DFT results

crystal, system, theory, remark, transition-state Bader charge of the reacting Ru atom [e], transition-state Bader charge of the reacting Hf atom [e], transition-state Bader charge of the reacting I atom [e]
Ru(0001) (clean surface), "reaction HfI4 → HfI3* + I* at a full inhibitor layer of ethanol (bound by EtOH → C2H5O* + ½ H2; 5.7 per nm²), less one molecule per cell,, 1.57 nm² supercell", r2SCAN+rVV10, "the inhibitors move aside, over an unknown barrier", -0.07, 1.97, -0.22